Computed values

Q: What does r²SCAN+rVV10//rev-vdW-DF2 give for the reaction RuCl2(CO)3(g) + 5/2 AlH(CH3)2(g) → RuAl(s) + 5/4 Al(CH3)2Cl(g) + 1/4 AlCl3(g) + 3 CO(g) + 5/2 CH4(g) (remark: this method missed its lab check, putting depositions too far uphill)?
A: The reaction energy without zero-point or thermal corrections is -4.36 eV, the reaction free energy at 200 °C with each gas at 1 bar is -6.05 eV, the reaction free energy at 300 °C with each gas at 1 bar is -6.42 eV and the reaction free energy at 400 °C with each gas at 1 bar is -6.78 eV.

Task: estimate the optB88-vdW//rev-vdW-DF2 result for the reaction 12/13 ZrAl3(s) + AlH3(N(CH3)3)(g) → 9/13 Al4C3(s) + AlN(s) + 12/13 ZrC(s) + 6 H2(g) (remark: this method missed its lab check, putting depositions too far uphill).
Answer: reaction energy without zero-point or thermal corrections -3.21 eV, reaction free energy at 200 °C with each gas at 1 bar -6.78 eV, reaction free energy at 300 °C with each gas at 1 bar -7.30 eV and reaction free energy at 400 °C with each gas at 1 bar -7.84 eV

Q: What does r²SCAN+rVV10//rev-vdW-DF2 give for the reaction Cu(hfac)(vtms)(g) + 1/2 CH3CH(CH3)OH(g) → Cu(s) + Hhfac(g) + vtms(g) + 1/2 CH3C(CH3)O(g) (Hhfac: hexafluoroacetylacetone (enol), hfac: hexafluoroacetylacetonate, vtms: vinyltrimethylsilane, SiC5H12) (remark: this method missed its lab check, putting depositions too far uphill)?
A: The reaction energy without zero-point or thermal corrections is 0.43 eV, the reaction free energy at 200 °C with each gas at 1 bar is -0.55 eV, the reaction free energy at 300 °C with each gas at 1 bar is -0.74 eV and the reaction free energy at 400 °C with each gas at 1 bar is -0.92 eV.

Task: estimate the r²SCAN+rVV10//rev-vdW-DF2 result for the reaction NiCl2(g) + H2O(g) → Ni(s) + 1/2 O2(g) + 2 HCl(g) (remark: this method missed its lab check, putting depositions too far uphill).
Answer: reaction energy without zero-point or thermal corrections 1.41 eV, reaction free energy at 200 °C with each gas at 1 bar 1.11 eV, reaction free energy at 300 °C with each gas at 1 bar 1.09 eV and reaction free energy at 400 °C with each gas at 1 bar 1.06 eV

Q: What does r²SCAN+rVV10//rev-vdW-DF2 give for the reaction WO2Cl2(g) + CH3OH(g) → W(s) + CO2(g) + 2 HCl(g) + H2O(g) (remark: this method missed its lab check, putting depositions too far uphill)?
A: The reaction energy without zero-point or thermal corrections is 1.60 eV, the reaction free energy at 200 °C with each gas at 1 bar is 0.28 eV, the reaction free energy at 300 °C with each gas at 1 bar is 0.04 eV and the reaction free energy at 400 °C with each gas at 1 bar is -0.20 eV.